Task: estimate the DD-PBE0 on HSE06 geometries result for Si-site Tc in 4H-SiC (P6_3mc) (4H polytype, charge 0, spin 1/2, on the quasi-cubic site of Si, about C1 symmetry, nucleus: Si with 4 C at 1.87 to 1.89 Å, 3.12 Å from the atom with the most spin) (remark: the isotropic part lacks core polarization).
Answer: isotropic hyperfine constant a(²⁹Si) -36.9 MHz and anisotropic ²⁹Si hyperfine constant b (A∥ = a + 2b) -3.14 MHz

Task: estimate the r²SCAN on HSE06 geometries result for Be on Si's site in diamond cubic Si (Fd-3m) (charge -1, spin 1/2, about Cs symmetry, nucleus: Si with 4 Si at 2.36 to 2.38 Å, 5.78 Å from the atom with the most spin, mean of 2 alike) (remark: probably depends on the cell's size; the isotropic part lacks core polarization).
Answer: isotropic hyperfine constant a(²⁹Si) -13.4 MHz and anisotropic ²⁹Si hyperfine constant b (A∥ = a + 2b) -4.54 MHz